Simulation summary

Crystal, System, Method, Remark, Quadrupole coupling C_Q of ²H [MHz], Field-gradient asymmetry η
amorphous InGaZnO4, "H atom (of a hydroxyl; nearest O at 1.055 and 1.41 Å; its O has Ga at 1.84 Å (which has 4 O), In at 2.13 Å (5 O)) at an O vacancy holding two H (charge +2; as one H on metal and a hydroxyl; the missing O was bonded to 3 In; nearest metals In at 2.0 Å, In at 2.1 Å, In at 2.3 Å, Zn at 3.1 Å and In at 3.2 Å)", HSE06 on r2SCAN geometries, "such values missed their lab check, which had only other elements; a learned potential made the glass", 0.101, 0.20